Calculated properties

compound, space group, system, theory, remark, result
(11-20) Be2Hf surface, P6/mmm, 5.7 Å thick layer, r2SCAN, -, mean distance to the nearest neighbour 2.316 Å; distance between the film's outermost nuclei 3.709 Å; shortest distance between two atoms 2.155 Å
W7MoN8, P2, "neutral Mo-on-W antisite (site 3 of 4), 32-atom cell", PBEsol, -, density of states within about 0.4 eV of the Fermi level 0.507 states/eV per atom
Sc3RhGa2, P4/mmm, "neutral Ga monovacancy, 24 atoms per supercell", HISS, -, density of states within about 0.4 eV of the Fermi level 0.361 states/eV per atom
(10-10) ScTiIr surface, P-62m, 3.8 Å thick layer, r2SCAN, -, mean distance to the nearest neighbour 2.485 Å; distance between the film's outermost nuclei 3.334 Å; shortest distance between two atoms 2.336 Å
(10-11) BaMg2P2O8 surface, P-3, 12.0 Å thick layer, r2SCAN, -, surface energy 0.50 J/m2
LaIrAl6, P4/mmm, "Zr substitutional on La, 1 of 4 replaced", HSE06, -, density of states within about 0.4 eV of the Fermi level 0.265 states/eV per atom
V3Ru5, Pbam, "Mo substitutional on vanadium (8-fold site), 1 of 12 replaced", HSE06, doubtful: it includes the strain energy of another functional's geometry, substitution energy 1.49 eV
(010) NbRh surface, P2_1/m, 13.6 Å thick layer, HSE03, -, density of states within about 0.2 eV of the Fermi level 0.776 states/eV per atom
(010) MgTe surface, Pmmn, 7.0 Å thick layer, HISS+SOC, -, electron affinity 3.10 eV
(100) B19 TiPd surface, Pmma, 6.8 Å thick layer, PBEsol, -, density of states within about 0.2 eV of the Fermi level 1.638 states/eV per atom
Hf2ZrPd9, P4/mmm, "neutral Pd monovacancy (site 4 of 4), 24 atoms per supercell", r2SCAN, "doubtful: the average over energy may be far from the value at the Fermi level itself, and can even change the other way", density of states within about 0.4 eV of the Fermi level 0.427 states/eV per atom
WMo3Ru4, P-6m2, -, PBEsol, -, lowest optical phonon at the zone centre (negative if imaginary) 54.12 cm⁻¹